Simulation summary

Formula & Symmetry & Case & Theory & Remark & Equilibrium activation energy for diffusion by the Si vacancy mechanism, relative to its most stable site (Ti-rich limit) [eV] & Equilibrium E$_{a}$ for Si-vacancy-assisted diffusion from the ground-state site, Si-rich [eV] \\
\hline
orthorhombic TiSi$_{2}$ (titanium disilicide) & Cmcm, #63 & dissolved Ca, Δμ$_{i}$ ≤ 0 and vacancy E$_{f}$ ≥ 0 as the only bounds on the rich limits, no limits from other compounds & RPBE on r2SCAN geometries & the same calculation in r2SCAN missed its lab check & 0.39 & 2.89 \\